Calculated properties

* InGaZnO4 with an amorphous structure, O atom (bonded to 1 In and 2 Ga; 2.60 Å from the defect) at interstitial H (charge -1; as a hydroxyl; nearest metals In at 2.4 Å, Zn at 2.5 Å, Ga at 2.6 Å, Zn at 2.9 Å and In at 3.0 Å): r2SCAN (remark: not checked against measurements; a learned potential made the glass; the structure isn't a minimum in HSE06; it may ionize in a larger cell; metals trap two of the electrons, and in HSE06 such forms are almost never as stable as charge +1; without the cell's charged background, about 0.2 eV higher per unit of positive charge; with the core hole its sign may differ) O 1s binding energy shift in the initial-state approximation, relative to the O mean in the pristine film -0.11 eV, initial-state O 1s core-level binding energy shift relative to the same atom in the defect-free structure -0.11 eV